{"compound": "Sn8Pb", "space_group": "I4/mmm, #139", "method": "DFT-PBEsol", "remark": "doubtful", "density of states within about 0.2 eV of the Fermi energy [states/eV per atom]": 0.489}